When a (010) slab of CrAs2 [Cmc21, #36] (11.3 Å slab) is calculated with PBEsol, the work function Φ is 4.86 eV.
When a neutral oxygen interstitial (O_i) in YSc2GaN [P4/mmm, #123] (30-atom supercell) is calculated with HSE06, the DOS near E_F (about ±0.4 eV) is 0.331 states/eV per atom.
We ran HSE12s on a (010) slab of AuZn5 [P21/m, #11] (16.0 Å slab) and found that its calculated band gap E_g is 0.00 eV.
When a (10-10) slab of Mg3PdAl3Ge2 [P-62m, #189] (17.5 Å slab) is calculated with HSE06, the DOS near E_F (about ±0.2 eV) is 0.227 states/eV per atom.
We ran LDA on the (010) surface of Ca2N2S [C2/c] (3.9 Å film) (remark: doubtful: the gap is so narrow that the bands may be crossed or inverted) and found that its calculated E_g^dir is 0.139 eV.
We ran AM05 on Ta4Mo2ZnGa3 [Amm2, #38] and found that its DOS near E_F (about ±0.4 eV) is 0.336 states/eV per atom.
We ran PBEsol on a (001) slab of YAgSi [Pnma, #62] (11.9 Å slab) and found that its E_surf is 1.69 J/m2.
When the (11-20) surface of Al2BPAs2 [P3m1] (7.5 Å film) is calculated with HSE06, the calculated E_g^dir is 1.432 eV.
We ran optB88-vdW on the (001) surface of Sr2P [Fd-3m] (6.2 Å film) and found that its DOS near E_F (about ±0.2 eV) is 0.809 states/eV per atom.
We ran N12-SX on InAlAsSb [Pmn21] and found that its calculated band gap E_g is 1.17 eV.
When indium incorporated on the tin sublattice (In_Sn) in Zr5SnSb2 [C2/c, #15] (on 1 of 4 sublattice sites) is calculated with PBEsol, the substitution energy is 0.47 eV.
When a (001) slab of TaNb2Si6 [C222, #21] (19.7 Å slab) is calculated with r2SCAN, the average nearest-neighbor distance ⟨d_NN⟩ is 2.569 Å, the slab thickness between the outermost nuclei is 17.60 Å and the separation of the closest pair of atoms is 2.536 Å.